Simulation summary

CaAgAu2 (space group P4/mmm); r²SCAN; free-carrier plasma energy without interband screening 5.92 eV; smallest eigenvalue of the unscreened plasma frequency tensor 5.73 eV; position of the lowest plasmon resonance 9.75 eV; −ε′/ε″ (633 nm) 1.0; fraction of incident sunlight absorbed by an opaque specimen 33 %; fraction of daylight transmitted by a 10-nm-thick film 40 %
monoclinic HfTaSe₄ (space group C2/m); r²SCAN+rVV10; free-carrier plasma energy without interband screening 3.48 eV; smallest eigenvalue of the unscreened plasma frequency tensor 1.10 eV; position of the lowest plasmon resonance 20.19 eV; fraction of incident sunlight absorbed by an opaque specimen 62 %; fraction of daylight transmitted by a 10-nm-thick film 48 %; bandwidth of hyperbolic dispersion 0.57 eV